HISS gives VMo3 in Cmcm an electronic DOS in a window of about ±0.2 eV centered on the Fermi energy of 0.339 states/eV per atom. TPSSh predicts that Ca2KRbP2 in P4mm (constrained to the RbKCa2As2 lattice) has a calculated smallest direct gap of 2.212 eV. r²SCAN gives Nb2Pd in I4/mcm (-2.4% biaxial strain in the (001) plane) (remark: without LO-TO splitting) a top zone-centre optical mode of 287 1/cm. GGA-PBEsol predicts that chalcopyrite silver indium ditelluride (+1.5% uniaxial strain parallel to [110]) has a lowest optical-branch frequency at the BZ center (negative for an imaginary mode) of 30.56 1/cm. LDA predicts that BiYNa2Te4 in P2/m (remark: doubtful: it includes the strain energy of another functional's geometry) has a ΔHf of -0.9 eV/atom. r²SCAN gives Cd4Mg2S3Se3 in P3m1 (at 4.5 GPa) a lowest optical-branch frequency at the BZ center (negative for an imaginary mode) of 20.11 1/cm, an average ε∞ of 5.170 and a mean long-wavelength refractive index of 2.274. GGA-PBEsol gives Sn4CdTe5 in I4 a bulk modulus B of 48 GPa. r²SCAN predicts that InB4N3P2 in Imm2 has a ΔHf of 0.0 eV/atom. HSE predicts that Al3Pd2Sc3Si in P-62m has a ΔHf of -0.8 eV/atom. HSE predicts that SnInCu in Ima2 has a lowest optical-branch frequency at the BZ center (negative for an imaginary mode) of 71.40 1/cm. MACE-MPA-0 (machine-learned potential) predicts that NiPt5Rh2 in I4/mmm has a polycrystalline transverse sound velocity of 2.242 km s⁻¹ and a Debye temperature (elastic) of 305.2 K. HSE gives KNa4CuO2Se in P4/mmm (+3% uniaxial strain along [001]) a calculated smallest direct gap of 2.770 eV.